DFT results

Within DFT (r2SCAN), the (1 0 0) MgScZr surface [I4mm] (8.0 Å film) is found to have a work function of 3.1 eV.

Within DFT (PBEsol), C incorporated on the N sublattice (CN) (next to 1 In and 5 Sc) in Sc4InGaN6 [Pm] (1 in 12) is found to have a calculated widest gap near the Fermi level of 0.426 eV and a calculated gap between filled and empty levels of 0.000 eV.

Ni incorporated on the Au sublattice (NiAu) in Y3AuZn2 [P-3m1] (1 in 6) was studied in DFT (r2SCAN), where its substitution energy equals 1.3 eV.

TiSnS3Se [Cm] was studied in SevenNet-0 (machine-learned potential) (remark: doubtful: it includes the strain energy of another functional's geometry), where its formation energy equals -0.8 eV/atom.

Within WC, the (1 0 0) Y2Rh2Au surface [P4/mbm] (3.6 Å film) (remark: doubtful) is found to have a density of states within about 0.2 eV of the Fermi level of 0.637 states/eV per atom.

Within DFT (PBEsol), Ca incorporated on the La sublattice (CaLa) in La3TiBi5 [P63/mcm] (1 in 12) is found to have a density of states within about 0.4 eV of the Fermi level of 0.411 states/eV per atom.

Within DFT (r2SCAN), the (0 1 0) InBiS2 surface [P21/m] (11.1 Å film) is found to have a mean distance to the nearest neighbour of 2.574 Å, a distance between the film's outermost nuclei of 9.964 Å and a shortest distance between two atoms of 2.438 Å.

A neutral Sn vacancy (VSn) (site 5 of 5) in CdSn7O8 [Amm2] (32-atom cell, from the pure elements) was studied in MACE-MPA-0+D3(BJ) (machine-learned potential), where its formation energy equals 3.4 eV.

The (10-10) surface of CdZn2S2Se [P63mc] (10.3 Å film) was studied in HSEsol, where its calculated band gap equals 2.6 eV.

Within DFT (LDA), the (0 1 0) MgPt2Si2 surface [C2/m] (13.7 Å film) (remark: doubtful: it includes the strain energy of another functional's geometry) is found to have a surface energy of 2.2 J/m2.

Within DFT (r2SCAN), a neutral Pd vacancy (site 2 of 4) in Pd8AgZn2 [C2/m] (33-atom cell) is found to have a mean outward shift of the defect site's first shell of neighbours of -0.053 Å and a largest shift of a host atom of 0.153 Å.

The (110) surface of YAg2Al2 [P4/nmm] (4.2 Å film) was studied in DFT (PBEsol), where its surface energy equals 1.3 J/m2.

Within DFT (PBEsol), the (11-20) surface of KBaSb [P63/mmc] (6.0 Å film) is found to have an electron affinity of 2.3 eV.

Within r²SCAN+SOC, the (0 1 0) Au6Ag5Sn surface [C2/m] (13.1 Å film) is found to have a density of states within about 0.2 eV of the Fermi level of 0.277 states/eV per atom.

the (1 1 0) VNi2Al surface [Fm-3m] (10.1 Å film) was studied in DFT (PBEsol), where its calculated band gap equals 0.0 eV. Experimentally, bulk VNi2Al (Heusler, Fm-3m) has a band gap of 0 eV (a metal, no gap).

Within BEEF-vdW, a neutral Zn-on-As antisite (ZnAs) in GdZnAsO [P4/nmm] (32-atom cell) (remark: doubtful) is found to have a net spin moment of the cell of 55.89 μB and a largest spin moment on one atom of 6.736 μB.

The (010) surface of La2YIn3Te6 [C2/m] (6.7 Å film) was studied in hybrid DFT (HSE06), where its mean distance to the nearest neighbour equals 3.169 Å, its distance between the film's outermost nuclei equals 4.539 Å and its shortest distance between two atoms equals 3.075 Å.

Au incorporated on the Si sublattice (AuSi) in tribarium silicate [I4/mcm] (1 in 4) was studied in PET-OMat-S (machine-learned potential), where its substitution energy equals 10.3 eV.

the (1 0 0) CaRhGeSi2 surface [I4mm] (6.2 Å film) was studied in hybrid DFT (HSE06), where its calculated band gap equals 0.0 eV.

Within MS0, a neutral native Na interstitial (Na_i) in NaRuBi2O6 [R3] (30-atom cell, from the pure elements) (remark: doubtful: it includes the strain energy of another functional's geometry) is found to have a formation energy of -0.5 eV.

Within MACE-MPA-0 (machine-learned potential), a neutral native O interstitial (O_i) in Ti8C4N3O [R-3m] (32-atom cell, from the pure elements) is found to have a formation energy of 0.8 eV.

Y3RhPd2Ga3 [P-62m] was studied in hybrid DFT (HSE06), where its formation energy equals -1.0 eV/atom.

Within OFR2, a neutral La vacancy (site 3 of 3) in La3Ti4O12 [Amm2] (38-atom cell, from the pure elements) (remark: doubtful: it includes the strain energy of another functional's geometry) is found to have a formation energy of 6.5 eV.

Within DFT (PBEsol), BaReF6 [R-3m] is found to have a shear modulus (Hill average) of 22.32 GPa, a Young's modulus (Hill average) of 58.96 GPa, an elastic constant C11 of 82.48 GPa, an elastic constant C12 of 41.32 GPa, an elastic constant C13 of 33.98 GPa and an elastic constant C33 of 112.4 GPa.